Simulation summary

RPBE run on tantalum phosphide(110) slab in I41md finished: CO adsorption energy (RPBE) = -1.40 eV
hybrid DFT (HSE06) run on Pb3TeO6 in C2/m finished: calculated smallest direct band-gap energy Eg,dir = 3.11 eV
PBE0 run on hafnium tin oxide HfSnO4 in P2/c finished: low-frequency dielectric constant = 15.6
DFT (r2SCAN) run on hafnium titanium nitride HfTi2N in Cmmm, (100) facet finished: workfunction = 4.25 eV
DFT (r2SCAN) run on NaCl-type gadolinium monoxide finished: volume per atom = 14.5 A^3/atom
DFT (r2SCAN) run on Cr2GaC in P63/mmc finished: surface energy of the most stable facet and termination = 1.87 J/m², work function of the most stable termination of the lowest-energy surface = 4.50 eV
r2SCAN+rVV10 run on Y5Se2S5 in C2/m finished: formation energy from the elements = -2.34 eV atom⁻¹
r2SCAN+rVV10 run on barium tantalum oxide Ba2Ta2O7 in Cmcm finished: net magnetization = 0.00 μB/atom